Within TPSS, a neutral vacancy on the strontium sublattice in SrNiH6 (space group R-3m) (32-atom supercell, referenced to the pure elements) (remark: doubtful: it includes the strain energy of another functional's geometry) is found to have an E_form of 8.67 eV.
Within r2SCAN, a phosphorus atom occupying a tellurium lattice site (site 1 of 2) in Sc4AsTe3 (space group I4/mmm) (1 out of 12) is found to have a substitutional energy of -0.66 eV.
Sc3AgIn2 (space group P-3m1) was studied in r2SCAN, where its lattice parameter along the a axis equals 4.963 angstrom, its lattice constant c equals 12.17 angstrom, its ρ equals 6.042 g/cm^3, its mean NN distance equals 2.983 angstrom and its shortest interatomic distance equals 2.953 angstrom.
A vanadium atom occupying a molybdenum lattice site (site 2 of 4) in TaMo7 (space group R-3m) (1 out of 28) was studied in PBEsol, where its substitutional energy equals -0.34 eV.
Within HSE06, the neutral oxygen self-interstitial in BaIr2O6 (space group P-31m) (27-atom supercell, referenced to the pure elements) (remark: doubtful: it includes the strain energy of another functional's geometry) is found to have an E_form of 1.30 eV.
W substituting for Mo in MoRu5 (space group P-6m2) (25% W) was studied in r2SCAN (remark: doubtful: differences from other cells or methods may come from unequal k-meshes, smearings or other settings), where its lattice parameter along the a axis equals 2.722 angstrom and its lattice constant c equals 25.92 angstrom.
Ca4Mn5CuNi2As8 (space group Fmm2) was studied in PET-OMat-S (machine-learned potential), where its ΔE_f equals -0.48 eV per atom.
Pb5CdS6 (space group C2/m) was studied in r2SCAN, where its average volume per atom equals 25.6 Å³/atom.